Computed values

At the HSE06 level, a neutral platinum antisite on the lanthanum site (PtLa) (14-fold site) in La3Pt2 in R-3, #148 (30-atom cell) shows a DOS near E_F (about ±0.4 eV) of 0.712 states/eV per atom.

According to HSEsol, a neutral vacant calcium site (VCa) in CaCuAs in P-6m2, #187 (24-atom cell) has a DOS near E_F (about ±0.4 eV) of 0.208 states/eV per atom.

At the vdW-DF level, Y4IrSe3 in Cmmm, #65 shows a DOS near E_F (about ±0.4 eV) of 0.621 states/eV per atom.

At the r2SCAN+D3(BJ) level, Mg15AlPt8 in Imm2, #44 shows a DOS near E_F (about ±0.4 eV) of 0.301 states/eV per atom.